GGA-PBE predicts that GeSi2O6 [C222, #21] (-1.6% biaxial strain in the (001) plane) has an avg. in-plane stress (+ = tension) of -1.550 GPa.

DFT-LDA predicts that MoC [P3m1] (-1.5% biaxial strain in the (0001) plane) has an avg. in-plane stress (+ = tension) of -10.03 GPa.